{"compound": "rearranged form of fluorinated hexagonal La2O3(0001), with F, after adsorbing 3.3 HF per nm²", "system": "1.20 nm² slab cell", "method": "RPBE//r2SCAN+rVV10", "remark": "a rebuilt layer, which a real surface needn't reach", "shift of the vacuum level from the unmodified surface (against the potential deep in the slab) [eV]": -0.18}
{"compound": "Ge(111), with one Cl on each top Ge atom, after adsorbing 0.8 O per nm²", "system": "1.25 nm² cell", "method": "r2SCAN+rVV10", "remark": "a rebuilt layer, which a real surface needn't reach; this method missed its lab check on level shifts", "shift of the vacuum level from the unmodified surface (against the potential deep in the slab) [eV]": 0.07}
{"compound": "fluorinated anatase TiO2(001), with 4.7 terminal F per nm², after replacing 2.3 O per nm² by 2 F each", "system": "1.28 nm² cell", "method": "HSE06//r2SCAN+rVV10", "remark": "a rebuilt layer, which a real surface needn't reach", "shift of the vacuum level from the unmodified surface (against the potential deep in the slab) [eV]": 0.07}
{"compound": "4H-SiC(0001) with one H per top Si atom, after an uptake of 6.1 HF nm⁻²", "system": "0.98 nm² slab cell", "method": "HSE06//r2SCAN+rVV10", "remark": "a rebuilt layer, which a real surface needn't reach; on the hexagonally stacked one of this polytype's two terraces; r2SCAN+rVV10 missed its lab check on level shifts", "shift of the vacuum level from the unmodified surface (against the potential deep in the slab) [eV]": 0.67}
{"compound": "restructured a-Si3N4 with NH2 and NH groups after adsorption of 3.4 HCl molecules per nm²", "system": "1.16 nm² slab cell", "method": "HSE06//r2SCAN+rVV10", "remark": "a rebuilt layer, which a real surface needn't reach; one patch of a glass that a learned potential made; the starting surface has a lower form", "shift of the vacuum level from the unmodified surface (against the potential deep in the slab) [eV]": 1.40}
{"compound": "rearranged amorphous SiO2 surface with free OH at an adsorbed HCl coverage of 5.5 nm⁻²", "system": "1.45 nm² slab cell", "method": "r2SCAN+rVV10", "remark": "a rebuilt layer, which a real surface needn't reach; one patch of a glass that a learned potential made", "shift of the vacuum level from the unmodified surface (against the potential deep in the slab) [eV]": 0.77}
{"compound": "bare m-ZrO2(001) + 5.6 HBr(ads)/nm² in a rearranged geometry", "system": "1.07 nm² slab cell", "method": "r2SCAN+rVV10", "remark": "a rebuilt layer, which a real surface needn't reach", "shift of the vacuum level from the unmodified surface (against the potential deep in the slab) [eV]": 0.34}
{"compound": "initially bare monoclinic WO3 (001) surface at a HCl coverage of 5.5 nm⁻²", "system": "1.08 nm² slab cell", "method": "rev-vdW-DF2//r2SCAN+rVV10", "shift of the vacuum level from the unmodified surface (against the potential deep in the slab) [eV]": -0.15}
{"compound": "AlN(10-10) terminated by one NH2 per top Al and one H per top N, after NH2→Br substitution of 4.3 per nm²", "system": "0.93 nm² slab cell", "method": "rev-vdW-DF2//r2SCAN+rVV10", "shift of the vacuum level from the unmodified surface (against the potential deep in the slab) [eV]": 0.78}
{"compound": "initially bare rutile GeO2(110), after replacing 2.8 O per nm² by S", "system": "1.07 nm² slab cell", "method": "r2SCAN+rVV10", "remark": "sensitive to the slab's thickness", "shift of the vacuum level from the unmodified surface (against the potential deep in the slab) [eV]": -0.04}